DFT results

When monoclinic C6H7NO3 (P21/m) (pressure: 1.5 GPa) is calculated with PET-OMAD-S+D3(BJ) (machine-learned potential) (remark: without LO-TO splitting), the ω_max(Γ) is 3145 cm⁻¹.
We ran Stillinger-Weber (force field) on orthorhombic Hg3STe2 (Imm2) (remark: without LO-TO splitting) and found that its ω_max(Γ) is 329 cm⁻¹.
We ran PBEsol on hexagonal Hf3Zr3GeSi2 (P-62m) (remark: without LO-TO splitting) and found that its ω_max(Γ) is 335 cm⁻¹.
When tetragonal ZrCd2Sb (I-4m2) is calculated with PBEsol (remark: without LO-TO splitting), the ω_max(Γ) is 168 cm⁻¹.
We ran PET-OMat-S (machine-learned potential) on La4Au3Pb (Pmm2) (remark: without LO-TO splitting) and found that its ω_max(Γ) is 127 cm⁻¹.
When cubic Zn6NSbBi2 (Fm-3m) is calculated with PET-OMat-S (machine-learned potential) (remark: without LO-TO splitting), the ω_max(Γ) is 358 cm⁻¹.
When C20H28Cl2O4 (P21/c) is calculated with HSE06+D3(BJ) (remark: without LO-TO splitting), the ω_max(Γ) is 3241 cm⁻¹.
When hexagonal LaGa2 (P6/mmm) (under uniaxial strain of +2% in the [1-100] direction) is calculated with PET-OMat-S (machine-learned potential) (remark: without LO-TO splitting), the ω_max(Γ) is 228 cm⁻¹.
We ran PET-MAD-S 1.6+D3(BJ) (machine-learned potential) on monoclinic C4H4N8 (P21/c) (pressure: 6 GPa) (remark: without LO-TO splitting) and found that its ω_max(Γ) is 3341 cm⁻¹.
When Co3AgRu3 (I4mm) is calculated with PET-OMat-S (machine-learned potential) (remark: without LO-TO splitting), the ω_max(Γ) is 240 cm⁻¹.
When tetragonal Zr5Au3 (P4/mmm) is calculated with r2SCAN (remark: without LO-TO splitting), the ω_max(Γ) is 211 cm⁻¹.
We ran PBEsol on rock-salt LuBi (remark: without LO-TO splitting) and found that its ω_max(Γ) is 120 cm⁻¹.